Q: What does PBEsol + non-self-consistent spin-orbit coupling on rescaled r2SCAN geometries give for a freestanding 1.14 nm thick membrane with (001) surface orientation, made of TaP (I41md) (8 atomic planes, different top and bottom terminations (top: Ta), ordered array of 9 F adatoms per nm² on the upper surface, at 300 K, current flow in the better-conducting in-plane ⟨100⟩ direction) (remark: not checked against measurements; for the clean film: functionals differ widely on its moments)?
A: The G_bal/G_bal,clean along the same crystal direction is 0.740.

Q: What does RPBE on rescaled r2SCAN geometries give for a freestanding 0.69 nm thick membrane with (100) surface orientation, made of NbAs (I41md) (slab of 4 atomic layers, ordered F adlayer (2.4 atoms/nm²) on the top surface, 300 K, transport along [001]) (remark: not checked against measurements; a slightly lower magnetic state may exist; for the clean film: a slightly lower magnetic state may exist)?
A: The G_bal/G_bal,clean along the same crystal direction is 0.812.

Q: What does r2SCAN give for a freestanding 1.3 nm thick membrane with (0001) surface orientation, made of TaN (P-6m2) (9-atomic-layer slab, Ta termination on both surfaces, ordered O overlayer adsorbed on the upper one at a coverage of 6.7 atoms/nm², 300 K, current ∥ [11-20]) (remark: not checked against measurements; a slightly lower magnetic state may exist; for the clean film: magnetic here, unlike the bulk, perhaps spuriously; for the clean film: functionals differ widely on its moments; for the clean film: not relaxed again in its lowest spin state; for the clean film: another spin state competes)?
A: The G_bal/G_bal,clean along the same crystal direction is 1.25.